DFT results

Within LDA, a Ga$_\text{As}$ center in ScPd$_{5}$As in #123 (1 out of 4) (remark: doubtful: it includes the strain energy of another functional's geometry) is found to have a substitution energy of -0.41 eV.

Within GGA-PBEsol, a Si$_\text{Al}$ center (next to 6 Cu) in TiCu$_{7}$Al$_{5}$ in #5 (1 out of 10) is found to have a substitution energy of -0.01 eV.

Within r²SCAN+SOC, a Ge$_\text{In}$ center in SrIr$_{2}$In$_{2}$ in #139 (1 out of 10) (remark: doubtful: it includes the strain energy of another functional's geometry) is found to have a substitution energy of -0.24 eV.

Within PET-OMat-S (machine-learned potential), a Ge$_\text{P}$ center (6-fold site) in SrHfP$_{2}$ in #160 (1 out of 14) is found to have a substitution energy of 1.96 eV.